{"formula": "F2Sr2Te", "sg": "I4/mmm, #139", "xc": "r2SCAN", "crystallographic density Dx [g/cm^3]": 4.96, "energy above the convex hull of competing phases [meV atom⁻¹]": 16, "E_coh per atom [eV per atom]": 4.87}
{"formula": "rock-salt TiC", "sg": "Fm-3m", "case": "double counting: fixed, bands: r2scan, kelvin: 600", "xc": "r2SCAN+DMFT at 600 K with a fixed double counting", "DMFT magnetic-ion character of the band-edge states (lesser of the two edge values, 0 if there is no gap or a broad band defines it) [%]": 0.00}